We ran HSEsol on neutral antisite Sc on the Ti sublattice (Sc_Ti) in Sc3Ti2TaN6 in C2/m, no. 12 (36 atoms per supercell) and found that its density of states within about 0.4 eV of the Fermi level is 0.235 states/eV per atom.